Li2CoAlS4 (lithium cobalt aluminum sulfide) (P2/c, no. 13) was studied in DFT-r2SCAN, where its density equals 3.14 g/cm³, its energy above competing phases equals 56 meV/atom and its cohesive energy equals 4.04 eV/atom.